DFT results

We ran DD-PBE0 on HSE06 geometries on the tungsten–tin complex (W_Hf–Sn_Hf) in monoclinic HfO2 [P21/c, monoclinic] (charge -1, spin 1/2, about C1 symmetry, nucleus: W with 7 O at 2.03 to 2.18 Å, part of the defect and with the most spin) (remark: transition-metal guests' couplings missed their lab check; this charge is never the stable one; may be spin-contaminated; much of the isotropic part may be the PAW potential's error; the PAW potential made test molecules' isotropic parts too large; the orbital term is left out, and may be large; the isotropic part lacks core polarization) and found that its ¹⁸³W isotropic hyperfine coupling constant is -375 MHz.